First-principles data

Q: What does r²SCAN+rVV10 give for HNEtMe adsorbed on Ru(0001), with a quarter layer of O in hcp hollows (2×2) (coverage 0.99 per nm², intact)?
A: The shortest bond from adsorbate N to surface Ru is 2.28 Å, the largest change in C-N bond length on adsorption is 0.037 Å and the largest change in C-H bond length on adsorption is -0.014 Å.